{"compound": "Mg2LaY3", "space_group": "P4/mmm", "method": "LDA", "remark": "doubtful: it includes the strain energy of another functional's geometry", "mixing energy relative to MgLa2 and MgY2 in the P4/mmm structure [meV atom⁻¹]": -4.364}